Simulation summary

amorphous Pd<sub>80</sub>Si<sub>20</sub> with one Pd atom replaced by Be, averaged over sites by RPBE on r2SCAN geometries (remark: not checked against measurements; a learned potential made the glass; sites were chosen for an easy hop of the host's atom) => barrier to jump into a neighbouring Pd vacancy 0.60 eV